Calculated properties

Calculations on ordered W0.5Mo0.5O2 (space group P21/c) with PBEsol yield a DOS within ~0.4 eV of EF of 0.298 states/eV per atom.
Calculations on HfTa2Nb4N7 (space group C2/m) with PBE yield a DOS within ~0.4 eV of EF of 0.375 states/eV per atom.
Calculations on IrCo7Si4 (space group Pmm2) with WC yield a DOS within ~0.4 eV of EF of 0.964 states/eV per atom, a spin polarisation in the vicinity of the Fermi level of -3.55 % and a highest spin moment of any atom of 0.194 μ_B.
With LDA, we obtain for Fe3Co4Ni5 (space group Pmmm) a DOS within ~0.4 eV of EF of 0.970 states/eV per atom, a spin polarisation in the vicinity of the Fermi level of -47.49 % and a highest spin moment of any atom of 2.669 μ_B.
With optB88-vdW, we obtain for Cr3TaNb2C6 (space group P-6) a DOS within ~0.4 eV of EF of 0.443 states/eV per atom.
With r2SCAN, we obtain for ZrTi2NbSi8 (space group Pm) a DOS within ~0.4 eV of EF of 0.325 states/eV per atom.
With PW91, we obtain for CoNi3Si8 (space group Cmmm) (+2% strain applied along the [001] axis) a DOS within ~0.4 eV of EF of 0.215 states/eV per atom.
Calculations on rutile vanadium(IV) oxide (space group P42/mnm) (AFM, alternating (110) planes) with PBE yield a DOS within ~0.4 eV of EF of 0.697 states/eV per atom, a highest spin moment of any atom of 0.887 μ_B and a ΔE with respect to the FM-initialized state of 73.86 meV per V atom.
With SCAN, we obtain for Co2Ni2SiGe (space group Pm) (+1.5% uniaxial strain along [001], other dimensions held) (remark: doubtful) a DOS within ~0.4 eV of EF of 0.711 states/eV per atom.
With PBEsol, we obtain for Ta4V2C3N3 (space group P-62m) a DOS within ~0.4 eV of EF of 0.552 states/eV per atom.
Calculations on NbMn2 (space group P63/mmc) with LDA yield a DOS within ~0.4 eV of EF of 1.435 states/eV per atom.
With r2SCAN, we obtain for HfTa3Si4 (space group Pmma) a DOS within ~0.4 eV of EF of 0.362 states/eV per atom.
With rev-vdW-DF2, we obtain for Bi3Sb3Se4S2 (space group P3m1) a DOS within ~0.4 eV of EF of 0.167 states/eV per atom.
Calculations on SnGeSi (space group Pmm2) (+1.5% [001] uniaxial strain, lateral dimensions fixed) with PBEsol yield a DOS within ~0.4 eV of EF of 0.116 states/eV per atom, an E_strained − E_unstrained of 1.538 meV per atom and an applied uniaxial stress (σ > 0 for tension) of 1.317 GPa.
Calculations on CdO (space group P3221) (on the lattice of HgO) with r2SCAN+rVV10 (remark: doubtful) yield a DOS within ~0.4 eV of EF of 0.028 states/eV per atom.
Calculations on CoZn (space group P6/mmm) (FM state) with PBEsol yield a DOS within ~0.4 eV of EF of 0.828 states/eV per atom, a spin polarisation in the vicinity of the Fermi level of -50.22 % and a highest spin moment of any atom of 1.349 μ_B.
With GFN1-xTB (tight binding), we obtain for W2MoReS8 (space group P-6m2) a DOS within ~0.4 eV of EF of 0.284 states/eV per atom.
With PW91, we obtain for YScTa2Ga4As4 (space group C222) (-1% strain applied along the [100] axis) a DOS within ~0.4 eV of EF of 0.429 states/eV per atom.
With PBEsol, we obtain for TiPt4Te6Se4 (space group P3m1) (ε_biax = +1.2% in the (0001) plane) (remark: doubtful) a DOS within ~0.4 eV of EF of 0.385 states/eV per atom.
Calculations on Mg2Pt (space group P6222) with PBEsol yield a DOS within ~0.4 eV of EF of 0.348 states/eV per atom.
Calculations on Ta5TiC6 (space group Cmmm) (+1.5% strain applied along the [100] axis) with PBEsol (remark: doubtful) yield a DOS within ~0.4 eV of EF of 0.308 states/eV per atom.
Calculations on NiPtAg2Cu4 (space group P4/mmm) (+2.4% biaxial strain in (001), no Poisson relaxation) with r2SCAN yield a DOS within ~0.4 eV of EF of 0.421 states/eV per atom.
Calculations on TiMo2TaTe8 (space group Pmm2) with rev-vdW-DF2 yield a DOS within ~0.4 eV of EF of 0.470 states/eV per atom.
Calculations on Cu3S2Se (space group P-6m2) with LDA yield a DOS within ~0.4 eV of EF of 0.306 states/eV per atom.